{"compound": "CePt₄B", "space_group": "P6/mmm, #191", "system": "(10-11) facet", "method": "r²SCAN", "surface energy per unit area [J m-2]": 1.51}
{"compound": "Hg₂₇NS₂₆", "space_group": "F-43m, #216", "system": "(110) facet", "method": "r²SCAN", "surface energy per unit area [J m-2]": 0.25}
{"compound": "Rb₂SnSi₃O₉", "space_group": "P6₃/m, #176", "system": "(10-10) facet", "method": "r²SCAN", "surface energy per unit area [J m-2]": 0.91}
{"compound": "Nd₁₁Ir₄Tl₉", "space_group": "Cmmm, #65", "system": "(110) facet", "method": "r²SCAN", "surface energy per unit area [J m-2]": 0.84}